rev-vdW-DF2 run on solid La(iPr-guan)3, molecular crystal, space group C2/c, 4 formula units per primitive cell, hypothetical packing copied from the Nd analogue finished: La-N bond length (avg.) = 2.535 Å, closest intermolecular C···H contact = 2.78 Å, shortest nonbonded H...H distance between molecules = 2.22 Å, shortest nonbonded C...C distance between molecules = 3.55 Å
r2SCAN-D4//ωB97X-D3(BJ) run on gaseous ScCl2(NEt2), name: dichloro(diethylamido)scandium (remark: not checked against measurements) finished: vertical IP = 8.09 eV, adiabatic IP = 7.61 eV, E(neutral) − E(anion) with both at the neutral equilibrium geometry = 0.40 eV, EA_ad = 1.12 eV, vertical detachment energy of the anion = 1.34 eV
r2SCAN ΔSCF on r2SCAN+rVV10 geometries run on bare Ti(0001) slab, C atom (in C6H5CoO; bonded to H, 2 C and Co, and to Ti of the surface) of the adsorbed product of the step CoCp(CO)2 → Co(C5H5)(CO)* + CO*, adsorbed at a surface density of 0.84 × 10¹⁴ per cm² (remark: not checked against measurements; the product may have lower forms) finished: core-level C 1s binding-energy shift (relative to C bonded to H, 2 C and Co in gaseous CoCp(CO)2, after adding the adsorbate-free surface's work function) = -1.49 eV, initial-state part of the C 1s shift (relative to C bonded to H, 2 C and Co in gaseous CoCp(CO)2, after adding the adsorbate-free surface's work function) = 0.89 eV, final-state (screening) part of the C 1s shift (relative to C bonded to H, 2 C and Co in gaseous CoCp(CO)2, after adding the adsorbate-free surface's work function) = -2.38 eV
RPBE ΔSCF on r2SCAN+rVV10 geometries run on bare W(110) slab, C atom (bonded to O and Ru, and to 3 W of the surface) of intact adsorbed RuCpEt(CO)2, adsorbed at a surface density of 0.88 × 10¹⁴ per cm² (remark: its lab check passed, but had no case like this) finished: C 1s binding energy (referenced to the Fermi level, calibrated to one measured line) = 284.72 eV
G0W0@ωB97X-D3(BJ)//ωB97X-D3(BJ) run on gaseous Hf(NEtMe)4, name: tetrakis(ethylmethylamido)hafnium (TEMAH) (remark: not checked against measurements) finished: ionisation energy of occupied level 7, counted from the highest, degenerate levels grouped = 12.6 eV, ionisation energy of occupied level 8, counted from the highest, degenerate levels grouped = 12.8 eV, ionisation energy of occupied level 9, counted from the highest, degenerate levels grouped = 13.2 eV, ionisation energy of occupied level 10, counted from the highest, degenerate levels grouped = 13.7 eV, ionisation energy of occupied level 11, counted from the highest, degenerate levels grouped = 14.2 eV, ionisation energy of occupied level 12, counted from the highest, degenerate levels grouped = 14.4 eV
r2SCAN+rVV10 run on Ge(100)-(2×1), with one SH and one H on each dimer, and every SH on the same side of the row, band of the Ge-S stretch of SH bonded to Ge (mixed with the Ge-S stretch of S bonded to Ge and Si; 2 modes per cell) at the reacting site after the step S-H* + SiMe3(NMe2) → S-SiMe3* + HNMe2, 1.3 nm² cell (remark: the product may have lower forms) finished: harmonic wavenumber of the lowest mode in the band = 369 1/cm, upper end of the band's harmonic frequency range = 376 1/cm
optB86b-vdW on r2SCAN geometries run on V2AlC (P63/mmc), Ti migration by the interstitial mechanism (remark: not checked against measurements) finished: E_m in the (001) plane = 1.20 eV, E_m (3D), upper bound = 3.94 eV, formation energy of the highest transition state for Ti migration, referenced to bulk Ti = 4.67 eV, ΔE (true interstitial − most stable form, on a host atom's site) = 0.71 eV, diffusion barrier between interstitial sites, excluding paths that rest on a host atom's site = 0.71 eV
optB88-vdW//rev-vdW-DF2 run on adsorbed SiH4 reacting with adsorbed I to give adsorbed SiH3 plus adsorbed HI on the Si-terminated (10-12) surface of NbSi2 precovered with 5.2 I per nm², lateral cell area: 1.53 nm² (remark: the same calculation in rev-vdW-DF2 missed its lab check on clean surfaces' barriers; the layer rearranges into a higher form than its reference, and a lower one may exist; an adsorbed state may be short-lived; the barrier may be too high, as the path starts above the reactants' lowest state) finished: activation energy of the reverse reaction from the separately adsorbed products = 1.77 eV
harmonic transition-state theory on r2SCAN+rVV10//rev-vdW-DF2 run on step IrF6* + B* → IrF5* + BF* on Ir(211) with a preadsorbed B coverage of 3.7 nm⁻², lateral cell area: 1.09 nm² (remark: the same calculation in rev-vdW-DF2 missed its lab check on clean surfaces' barriers; the barrier may be too high, as the path starts above the reactants' lowest state; may be too fast, as any rise to the separated fragments isn't counted) finished: log10 of the forward reaction rate per site in s⁻¹ at unit coverages and 200 °C = 4.4, log10 of the forward reaction rate per site in s⁻¹ at unit coverages and 300 °C = 5.8, log10 of the forward reaction rate per site in s⁻¹ at unit coverages and 400 °C = 6.8
r2SCAN on HSE06 geometries run on alpha-Al2O3 (R-3c), C on Al's site next to Si on Al's site, charge -1, spin 1/2, about C1 symmetry, nucleus: Al with 6 O at 1.81 to 2.07 Å, 2.82 Å from the atom with the most spin finished: e²qQ/h of ²⁷Al = 2.54 MHz, spin-up minus spin-down electron count in the atom's Voronoi cell = 0.007 electrons
optB86b-vdW on r2SCAN geometries run on TiB2 (P6/mmm, No. 191), Mn solute, rich limits from the elemental reference phases or the onset of spontaneous vacancy formation, neglecting secondary compound phases (remark: the same calculation in r2SCAN missed its lab check; may not be converged with the cell's size; this route is in doubt) finished: activation energy for Ti-vacancy-mediated diffusion at equilibrium under Ti-rich conditions, referenced to the most stable site = 10.45 eV, B-rich equilibrium activation enthalpy of diffusion via V_Ti, with its most stable site as the zero of energy = 7.16 eV
BEEF-vdW on rescaled rev-vdW-DF2 geometries run on substitutional hydrogen impurity on a host site 2.2 Å below the stepped (211) face of rhodium, H at the vacancy edge, cost of creating the vacancy included (remark: the same calculation in rev-vdW-DF2 missed its lab check on pure metals) finished: ΔE_sub for H replacing Rh, gas-phase ½ H2 and solid Rh references = 1.10 eV, segregation energy relative to the equivalent site 4.5 Å below the surface (negative if this site is favored) = -0.78 eV